First-principles data

At the PBEsol level, rhombohedral Cd5Se2Te3 (R3m) (remark: without LO-TO splitting) shows a top optical phonon of 187 cm-1. At the r2SCAN level, tetragonal Co3TaTi4 (P4/mmm) (+1.6% uniaxial strain along [110]) (remark: without LO-TO splitting) shows a top optical phonon of 322 cm-1.